DFT results

4H-silicon carbide (No. 186), K-on-Si substitution, orientation-averaged, quasicubic silicon position in the 4H lattice, net charge +1, 2 unpaired e⁻, defect conc. 1 x 10^20 cm^-3, free-carrier scattering not included
functional: HSE06 (partly with r²SCAN force constants) + T-matrix and Boltzmann transport
remark: the same calculation in r2SCAN missed its lab check on dopants that give free carriers; the defect's scattering is probably a little low; leaves out scattering by the defect's spin or reorientation; from a small supercell, whose images affect the defect strongly
lattice thermal conductivity at 300 K with a boundary scattering length of 20 nm: 24.4 W/(m·K)
lattice thermal conductivity at 300 K with a boundary scattering length of 100 nm: 50.0 W/(m·K)
lattice thermal conductivity at 300 K with a boundary scattering length of 1000 nm: 82.3 W/(m·K)

rutile tin dioxide (No. 136), P-on-O substitution, q = +3, P relaxed into a vacancy–P_i-like complex, phonon–electron scattering omitted, n_def = 1 × 10^20 cm^-3, directional avg.
functional: r²SCAN + T-matrix and Boltzmann transport
remark: this method missed its lab check on dopants that give free carriers
lattice thermal conductivity at 300 K with defect scattering from the mass difference only: 46.1 W/(m·K)

beta-Ga2O3 (C2/m), W on Ga's site, octahedral Ga site, charge +2, 1 unpaired electron, no free-carrier scattering, 1e20 defects/cm³, axes b < c < a
functional: r²SCAN + T-matrix and Boltzmann transport
remark: this method missed its lab check on dopants that give free carriers; the defect's scattering is probably a little low; leaves out scattering by the defect's spin or reorientation
κ_L along a at 300 K: 11.3 W/(m·K)
κ_ph (∥ b, T = 300 K): 17.5 W/(m·K)
lattice contribution to the thermal conductivity normal to both the a and b axes at 300 K: 14.3 W/(m·K)

zinc-blende GeSi (F-43m), Ag on Ge's site, ordered model, charge -1, no free-carrier scattering
functional: HSE06 (partly with r²SCAN force constants) + T-matrix and Boltzmann transport
remark: the same calculation in r2SCAN missed its lab check on dopants that give free carriers; rough, as its electronic state depends on the k-points; the real, disordered material conducts heat much less well; the force constants are rough
k_L (300 K, defect conc. 1e17 cm⁻³): 130 W/(m·K)
κ_ph (T = 300 K, n_def = 1 × 10¹⁸ cm⁻³): 113 W/(m·K)
κ_ph (T = 300 K, n_def = 1 × 10¹⁹ cm⁻³): 74.1 W/(m·K)
lattice thermal conductivity at 300 K for a defect concentration of 1 × 10²⁰ cm⁻³: 31.1 W/(m·K)

cubic diamond (carbon), substitutional Zn atom, defect conc. 1E20/cm³, zero charge, 2 unpaired e⁻
functional: HSE06 (partly with r²SCAN force constants) + T-matrix and Boltzmann transport
remark: the same calculation in r2SCAN missed its lab check; leaves out scattering by the defect's spin or reorientation; rough, as its spin state depends on the k-points
lattice thermal conductivity at 300 K with a boundary scattering length of 20 nm: 60.0 W/(m·K)
lattice thermal conductivity at 300 K with a boundary scattering length of 100 nm: 146 W/(m·K)
lattice thermal conductivity at 300 K with a boundary scattering length of 1000 nm: 235 W/(m·K)

wurtzite beryllium oxide (No. 186), N at an interstitial site, defects of charge -1 at 1×10²⁰ cm⁻³, no scattering by free electrons or holes, mean over crystal directions
functional: PBEsol (partly with r²SCAN force constants) + T-matrix and Boltzmann transport
remark: the same calculation in r2SCAN missed its lab check on dopants that give free carriers; the defect's scattering is probably a little low
lattice thermal conductivity at 300 K with a boundary scattering length of 20 nm: 41.6 W/(m·K)
lattice thermal conductivity at 300 K with a boundary scattering length of 100 nm: 83.5 W/(m·K)
lattice thermal conductivity at 300 K with a boundary scattering length of 1000 nm: 127 W/(m·K)

zinc-blende ZnSe (F-43m), interstitial H, charge +1, no free-carrier scattering
functional: HSE06 (partly with r²SCAN force constants) + T-matrix and Boltzmann transport
remark: the same calculation in r2SCAN missed its lab check on dopants that give free carriers; the defect's scattering is probably a little low; rough, as an atom is too loosely held to be harmonic
k_L (300 K, defect conc. 1e17 cm⁻³): 17.5 W/(m·K)
κ_ph (T = 300 K, n_def = 1 × 10¹⁸ cm⁻³): 17.3 W/(m·K)
κ_ph (T = 300 K, n_def = 1 × 10¹⁹ cm⁻³): 15.6 W/(m·K)
lattice thermal conductivity at 300 K for a defect concentration of 1 × 10²⁰ cm⁻³: 9.85 W/(m·K)
lattice thermal conductivity κ_L (300 K, 1e21 defects/cm³): 3.73 W/(m·K)

zincblende boron arsenide, Ni-on-B substitution, 1×10²⁰ cm⁻³ of defects in the +1 charge state, neglecting phonon-carrier scattering
functional: r²SCAN + T-matrix and Boltzmann transport
remark: this method missed its lab check on dopants that give free carriers; rough, as its electronic state depends on the k-points
lattice thermal conductivity at 300 K with a boundary scattering length of 20 nm: 15.9 W/(m·K)
lattice thermal conductivity at 300 K with a boundary scattering length of 100 nm: 34.4 W/(m·K)
lattice thermal conductivity at 300 K with a boundary scattering length of 1000 nm: 53.4 W/(m·K)

cubic zinc telluride (No. 216), F-on-Te substitution, F relaxes away from the ideal site, net defect charge +1, phonon scattering by carriers not included
functional: r²SCAN + T-matrix and Boltzmann transport
remark: this method missed its lab check on dopants that give free carriers; the defect's scattering is probably a little low
k_L (300 K, defect conc. 1e17 cm⁻³): 18.0 W/(m·K)
κ_ph (T = 300 K, n_def = 1 × 10¹⁸ cm⁻³): 17.5 W/(m·K)
κ_ph (T = 300 K, n_def = 1 × 10¹⁹ cm⁻³): 14.3 W/(m·K)
lattice thermal conductivity at 300 K for a defect concentration of 1 × 10²⁰ cm⁻³: 6.83 W/(m·K)
lattice thermal conductivity κ_L (300 K, 1e21 defects/cm³): 2.25 W/(m·K)

bixbyite In2O3 (Ia-3), B on In's site, C2-symmetric In site, charge +3, 1 unpaired electron, B relaxed off the site, no free-carrier scattering, 1e20 defects/cm³
functional: HSE06 (partly with r²SCAN force constants) + T-matrix and Boltzmann transport
remark: the same calculation in r2SCAN missed its lab check on dopants that give free carriers; the defect's scattering is probably a little low; leaves out scattering by the defect's spin or reorientation
lattice thermal conductivity at 300 K with defect scattering from force-constant changes only: 9.12 W/(m·K)

cubic indium arsenide (No. 216), W-on-In substitution, defect conc. 1E20/cm3, q = +1, 2 unpaired e⁻, excl. free-carrier scattering
functional: HSE06 (partly with r²SCAN force constants) + T-matrix and Boltzmann transport
remark: the same calculation in r2SCAN missed its lab check on dopants that give free carriers; the defect's scattering is probably a little low; leaves out scattering by the defect's spin or reorientation
lattice thermal conductivity at 300 K with defect scattering from force-constant changes only: 20.7 W/(m·K)

zinc-blende GaSb (F-43m), Na on Ga's site, charge -2, Na relaxed off the site, like an interstitial beside a vacancy, no free-carrier scattering, 1e20 defects/cm³
functional: r²SCAN + T-matrix and Boltzmann transport
remark: this method missed its lab check on dopants that give free carriers; the defect's scattering is probably a little low
lattice thermal conductivity at 300 K with defect scattering from force-constant changes only: 11.4 W/(m·K)

zinc-blende AlAs (F-43m), interstitial P, charge -1, no free-carrier scattering, 1e20 defects/cm³
functional: HSE06 (partly with r²SCAN force constants) + T-matrix and Boltzmann transport
remark: the same calculation in r2SCAN missed its lab check on dopants that give free carriers; the defect's scattering is probably a little low; from a small supercell, whose images affect the defect strongly
lattice thermal conductivity at 300 K with defect scattering from force-constant changes only (defect mass neglected): 30.1 W/(m·K)

rhombohedral indium gallium zinc oxide (No. 160), Ge-on-In substitution, ordered host, 1×10²⁰ defects per cm³ in charge state +1, excluding free-carrier scattering
functional: HSE06 (partly with r²SCAN force constants) + T-matrix and Boltzmann transport
remark: the same calculation in r2SCAN missed its lab check on dopants that give free carriers; the defect's scattering is probably a little low; the real, disordered material conducts heat much less well
κ_L ∥ c at 300 K: 16.8 W/(m·K)

rocksalt magnesium oxide, P at an interstitial site, 1×10²⁰ cm⁻³ of defects in the -1 charge state, neglecting phonon-carrier scattering
functional: HSE06 (partly with r²SCAN force constants) + T-matrix and Boltzmann transport
remark: the same calculation in r2SCAN missed its lab check on dopants that give free carriers; the defect's scattering is probably a little low
lattice thermal conductivity at 300 K with a boundary scattering length of 20 nm: 13.4 W/(m·K)
lattice thermal conductivity at 300 K with a boundary scattering length of 100 nm: 19.0 W/(m·K)
lattice thermal conductivity at 300 K with a boundary scattering length of 1000 nm: 24.7 W/(m·K)

wurtzite ZnO (P63mc), Ba on Zn's site, neutral, 1e20 defects/cm³
functional: r²SCAN + T-matrix and Boltzmann transport
remark: this method missed its lab check; may not be converged in the phonon mesh
κ_L (⊥ c, 300 K): 24.0 W/(m·K)
κ_L ∥ c at 300 K: 28.3 W/(m·K)

hexagonal indium nitride, C-on-In substitution, charge state +1, off-center C, free-carrier scattering neglected, defect concentration 1×10²⁰ cm⁻³
functional: HSE06 (partly with r²SCAN force constants) + T-matrix and Boltzmann transport
remark: the same calculation in r2SCAN missed its lab check on dopants that give free carriers; the defect's scattering is probably a little low; from a small supercell, whose images affect the defect strongly; rough, as an atom is too loosely held to be harmonic
κ_L (⊥ c, 300 K): 19.2 W/(m·K)
κ_L ∥ c at 300 K: 25.1 W/(m·K)

zincblende aluminum antimonide, Fe-on-Al substitution, defect conc. 1E20/cm3, q = -1, 4 unpaired e⁻, excl. free-carrier scattering
functional: r²SCAN + T-matrix and Boltzmann transport
remark: this method missed its lab check on dopants that give free carriers; the defect's scattering is probably a little low; leaves out scattering by the defect's spin or reorientation
lattice thermal conductivity at 300 K with defect scattering from force-constant changes only: 35.8 W/(m·K)

BN (F-43m), Cu on B's site, charge -1, 1 unpaired electron, no free-carrier scattering, 1e20 defects/cm³
functional: HSE06 (partly with r²SCAN force constants) + T-matrix and Boltzmann transport
remark: the same calculation in r2SCAN missed its lab check on dopants that give free carriers; the defect's scattering is probably a little low; leaves out scattering by the defect's spin or reorientation; rough, as its electronic state depends on the k-points; the force constants are rough
lattice thermal conductivity at 300 K with a boundary scattering length of 20 nm: 52.4 W/(m·K)
lattice thermal conductivity at 300 K with a boundary scattering length of 100 nm: 111 W/(m·K)
lattice thermal conductivity at 300 K with a boundary scattering length of 1000 nm: 164 W/(m·K)

wurtzite gallium nitride (No. 186), Au-on-Ga substitution, defects of charge -2 at 1×10²⁰ cm⁻³, no scattering by free electrons or holes, mean over crystal directions
functional: PBEsol (partly with r²SCAN force constants) + T-matrix and Boltzmann transport
remark: the same calculation in r2SCAN missed its lab check on dopants that give free carriers; from a small supercell, whose images affect the defect strongly; rough, as an atom is too loosely held to be harmonic
lattice thermal conductivity at 300 K with defect scattering from the mass difference only: 105 W/(m·K)

beta-silicon nitride, Au at an interstitial site, defects of charge +1 at 1×10²⁰ cm⁻³, no scattering by free electrons or holes, mean over crystal directions
functional: r²SCAN + T-matrix and Boltzmann transport
remark: this method missed its lab check on dopants that give free carriers; the defect's scattering is probably a little low; this method makes the pure crystal's conductivity far too high
lattice thermal conductivity at 300 K with a boundary scattering length of 20 nm: 22.6 W/(m·K)
lattice thermal conductivity at 300 K with a boundary scattering length of 100 nm: 53.0 W/(m·K)
lattice thermal conductivity at 300 K with a boundary scattering length of 1000 nm: 91.6 W/(m·K)

zincblende gallium arsenide (No. 216), Zn at an interstitial site, q = +1, S = 1/2, n_def = 1 × 10²⁰ cm⁻³, no scattering by free electrons or holes
functional: PBEsol (partly with r²SCAN force constants) + T-matrix and Boltzmann transport
remark: the same calculation in r2SCAN missed its lab check on dopants that give free carriers; the defect's scattering is probably a little low; leaves out scattering by the defect's spin or reorientation; from a small supercell, whose images affect the defect strongly
lattice thermal conductivity at 300 K with defect scattering from force-constant changes only (defect mass neglected): 25.9 W/(m·K)

silicon-I, substitutional K atom, neutral defect with 1 unpaired electron, potassium relaxed off-center
functional: HSE06 (partly with r²SCAN force constants) + T-matrix and Boltzmann transport
remark: the same calculation in r2SCAN missed its lab check; leaves out scattering by the defect's spin or reorientation; rough, as it's largely extrapolated to long waves; from a small supercell, whose images affect the defect strongly; rough, as an atom is too loosely held to be harmonic
lattice thermal conductivity κ_L (300 K, 1e21 defects/cm³): 18.2 W/(m·K)

zincblende aluminum phosphide, Cr-on-Al substitution, +1 charge state with 2 unpaired e⁻, excluding scattering by free carriers
functional: HSE06 (partly with r²SCAN force constants) + T-matrix and Boltzmann transport
remark: the same calculation in r2SCAN missed its lab check on dopants that give free carriers; the defect's scattering is probably a little low; leaves out scattering by the defect's spin or reorientation
k_L (300 K, defect conc. 1e17 cm⁻³): 105 W/(m·K)
κ_ph (T = 300 K, n_def = 1 × 10¹⁸ cm⁻³): 104 W/(m·K)
κ_ph (T = 300 K, n_def = 1 × 10¹⁹ cm⁻³): 96.8 W/(m·K)
lattice thermal conductivity at 300 K for a defect concentration of 1 × 10²⁰ cm⁻³: 63.8 W/(m·K)
lattice thermal conductivity κ_L (300 K, 1e21 defects/cm³): 26.0 W/(m·K)